Compound, Case, Method, Remark, Shortest lattice parameter of the pseudocubic cell [Å], Intermediate pseudo-cubic cell parameter [Å], Longest pseudocubic lattice constant [Å]
"aluminum-doped Hf0.5Zr0.5O2 in the polar Pca2_1 phase, Al on 6.25% of cation sites with compensating V_O on 1.56% of O sites", "epitaxial constraint: polar phase (001), biaxial strain +2%, orientation of lowest energy for this phase, 1 SQS, Hf15Zr15Al2O63", r2SCAN meta-GGA, not checked against measurements, 4.979, 5.131, 5.366
"yttrium–germanium co-doped tetragonal ZrO2 (P42/nmc), on 12.5% and 6.25% of cation sites respectively, with 3.12% of O sites vacant as compensation", "zero stress, one Zr26Y4Ge2O62 special quasirandom structure (SQS)", HSE06 hybrid DFT, "not checked against measurements; the tetragonal cell is distorted, and is tetragonal only on average", 5.103, 5.129, 5.151
"titanium-doped HfO2, orthorhombic, space group Pbcn (No. 60), 12.5% cation-site doping", "zero stress, one Hf28Ti4O64 special quasirandom structure (SQS)", DFT-LDA, not checked against measurements, 4.844, 5.103, 5.605
"orthorhombic antipolar HfO2 (space group No. 61, Pbca) containing titanium on 6.25% of its cation sites", "zero stress, one Hf30Ti2O64 special quasirandom structure (SQS)", DFT-LDA, not checked against measurements, 4.929, 4.986, 5.161